Computed values

Formula	Case	Functional	Remark	Result
a-InGaZnO4 with 6.9 surface OH sites per nm²	band of the Al-Cl stretch of Cl bonded to Al (mixed with the Zn-O stretch of O bonded to Al and two Zn; one mode per cell) at the reacting site after the step O-H* + O-AlCl2* → (O)2AlCl* + HCl (earlier: AlCl3 monomer binds at O-H and loses Cl as HCl), 1.2 nm² cell	DFT-PBEsol	not checked against measurements; one small patch, and a learned potential made the glass; other bonds also changed, which the equation doesn't show; the product may have lower forms; less sure, as it couples to atoms that were held; rough, from few k-points	IR band intensity per simulation cell (sum over both field directions parallel to the surface) 28 km/mol
α-cristobalite SiO2(101) surface with 4.9 single silanol groups per nm²	band of the bend of CH bonded to two C and Ru (the 2nd highest in wavenumber of 6 such; one mode per cell) at the reacting site after the step O-H* + RuCpEt(CO)2 → O-Ru(C5H5)(CO)2* + C2H6, 1.6 nm² cell	r2SCAN+rVV10	not checked against measurements; the product may have lower forms	infrared intensity per cell for polarization perpendicular to the surface 0.0 km/mol
pristine Si(001)(2×1)	band of the wag of AsH2 bonded to Si (one mode per cell) at the reacting site after the step AsH3(g) → AsH2* + H* (at the two atoms of one dimer (bare Si and bare Sn)), 2.4 nm² cell	rev-vdW-DF2	not checked against measurements; the product may have lower forms	infrared intensity per cell for polarization perpendicular to the surface 4.8 km/mol
hydroxylated monoclinic HfO2(-111), with 2.3 terminal OH and 2.3 bridging OH per nm²	band of the bend of OH bonded to two Hf (the highest in wavenumber of 4 such; one mode per cell) at the reacting site after the step O-H* + Si(nPr)Cl3 → O-Si(nPr)Cl2* + HCl, 1.3 nm² cell	rev-vdW-DF2	not checked against measurements; the product may have lower forms	infrared intensity per cell for polarization perpendicular to the surface 2.6 km/mol